Calculated properties

crystal & system & method & remark & stable charge across the gap of Si0.75Ge0.25 [e] \\
\hline
interstitial O near the interface of SiO2 on Si0.75Ge0.25(001) strained to Si & 1.9 Å into the amorphous SiO2 from interface 1, bonded to 1 Ge + 2 Si at charge +1, bonded to 2 Si at charge -2 & TASK & one site in one model; shallow levels aren't counted & 0.00 \\